With DFT (r2SCAN), we obtain for sodium dysprosium plutonium sulfide (Na4DyPu3S8) (R-3m) a total moment (4f moments not included) of 15.00 μB per formula unit and a magnetization μ₀M without 4f moments of 0.46 T.

Calculations on K2Cu5(OH)4Cl8·2H2O (Pc) with hybrid DFT (HSE06) yield a calculated bandgap energy of 2.99 eV.